barium bismuth antimonide (Ba3BiSb) (space group P21/c, No. 14) | r2SCAN+rVV10 | mean electron mass 0.26 electron masses
orthorhombic holmium aluminate | r2SCAN meta-GGA | mean electron mass 1.70 electron masses
cesium tetrachloroplatinate (space group P4/mmm, No. 123) | r2SCAN+rVV10 | mean electron mass 1.20 electron masses
K2RaAm2O7 (space group I4/mmm) | r2SCAN meta-GGA | mean electron mass 3.90 electron masses
silver zirconium chloride (AgZrCl6) (space group C2/m, No. 12) | r2SCAN+rVV10 | mean electron mass 6.80 electron masses
sodium lithium manganese bromide (Na3Li3MnBr8) (space group R-3m, No. 166) | r2SCAN+U+rVV10 | mean electron mass 12.00 electron masses
magnesium zinc chromium oxide (Mg30ZnCrO32) (space group P4/mmm, No. 123) | r2SCAN+U | mean electron mass 3.80 electron masses
lithium gallium hafnium chloride (LiGaHfCl6) (space group P-31c, No. 163) | r2SCAN+rVV10 | mean electron mass 1.20 electron masses
K2MgMo2O8·2H2O (space group P-1, No. 2) | r2SCAN meta-GGA | mean electron mass 3.90 electron masses
tartaric acid (space group P-1, No. 2) | r2SCAN+rVV10 | mean electron mass 2.30 electron masses
CaCe2S2F4 (space group I4/mmm) | r2SCAN meta-GGA | mean electron mass 0.57 electron masses
weberite-type O7TaY3 (space group C2221, No. 20) | r2SCAN meta-GGA | mean electron mass 1.60 electron masses
InCrS2 (space group Cm) | r2SCAN meta-GGA | mean electron mass 1.30 electron masses
TlMnPaO6 (space group P312) | r2SCAN meta-GGA | mean electron mass 5.80 electron masses
Br2CdI2Pb (space group C2/m, No. 12) | r2SCAN+rVV10 | mean electron mass 0.55 electron masses
ZrNiIrAl intermetallic (space group F-43m, No. 216) | r2SCAN meta-GGA | mean electron mass 0.77 electron masses
barium titanium nitride (Ba5Ti2N6) (space group P-1, No. 2) | r2SCAN meta-GGA | mean electron mass 1.10 electron masses
magnesium zinc tin arsenide (MgZnSn2As4) (space group I-4, No. 82) | r2SCAN+rVV10 | mean electron mass 0.06 electron masses
C6H9NO5S (space group P21) | r2SCAN+rVV10 | mean electron mass 3.40 electron masses
(NH4)2CuF4·2H2O (space group C2/c, No. 15) | r2SCAN+rVV10 | mean electron mass 42.00 electron masses
K(NH3)2NH2 (space group C2221) | r2SCAN+rVV10 | mean electron mass 0.48 electron masses
Sr5P3F (space group P63/mcm) | r2SCAN+rVV10 | mean electron mass 0.81 electron masses
Ba2F2O2 (space group C2/m, No. 12) | r2SCAN meta-GGA | mean electron mass 0.92 electron masses
barium mercury fluoride (BaHg2F6) (space group P-31m, No. 162) | r2SCAN meta-GGA | mean electron mass 0.66 electron masses
AsCaMn2N (space group Cmcm, No. 63) | r2SCAN meta-GGA | mean electron mass 1.00 electron masses
tantalum pentafluoride (space group C2/m, No. 12) | r2SCAN+rVV10 | mean electron mass 4.60 electron masses
O7P2Rb2Sr (space group C2/c, No. 15) | r2SCAN meta-GGA | mean electron mass 0.49 electron masses
CeOSe (space group P4/nmm, No. 129) | r2SCAN meta-GGA | mean electron mass 12.00 electron masses
CuPSe4Tl2 (space group I-4, No. 82) | r2SCAN+rVV10 | mean electron mass 0.47 electron masses
Ag2C2CaO6 (space group R-3, No. 148) | r2SCAN meta-GGA | mean electron mass 0.59 electron masses
thallium nickel cobalt chloride (TlNiCoCl6) (space group P312, No. 149) | r2SCAN+U+rVV10 | mean electron mass 4.60 electron masses
lanthanum borate (space group R3m, No. 160) | r2SCAN meta-GGA | mean electron mass 2.70 electron masses